DFT results

Task: estimate the r²SCAN+rVV10 result for AsBGaN [P-6m2].
Answer: atomic volume 16.1 Å^3/atom

Q: What does PBE give for Al₂NP [P3m1]?
A: The atomic volume is 15.2 Å^3/atom.

Task: estimate the vdW-DF-cx result for Al₅InN₆ [C2/m].
Answer: atomic volume 9.2 Å^3/atom

Task: estimate the PET-OMAD-S (machine-learned potential) result for Hf₃Zr [Imm2].
Answer: atomic volume 21.9 Å^3/atom

Task: estimate the MACE-MPA-0+D3(BJ) (machine-learned potential) result for Al₃As₄B₄GaN₄ [P-6m2] (remark: doubtful: it relaxed to a cell whose proportions differ from the given one's by over 8%).
Answer: atomic volume 13.8 Å^3/atom

Task: estimate the PBE result for GeSc2Se2Te2 [Pmm2].
Answer: atomic volume 26.9 Å^3/atom

Task: estimate the PBE+D3(BJ) result for Mg₅O₆Zn [P-4m2].
Answer: atomic volume 14.6 Å^3/atom

Task: estimate the PBEsol result for orthorhombic BaGeO₃.
Answer: atomic volume 16.8 Å^3/atom

Task: estimate the PET-OMat-S (machine-learned potential) result for N₅TaTi₂VZr [Imm2].
Answer: atomic volume 10.3 Å^3/atom

Q: What does LDA give for FeCoPtNi [P4mm]?
A: The atomic volume is 11.6 Å^3/atom.

Q: What does MACE-MPA-0 (machine-learned potential) give for CoPdSi₂ [P2₁]?
A: The atomic volume is 12.4 Å^3/atom.

Q: What does MACE-MPA-0 (machine-learned potential) give for Ge₃O₈Si [P1]?
A: The atomic volume is 19.2 Å^3/atom.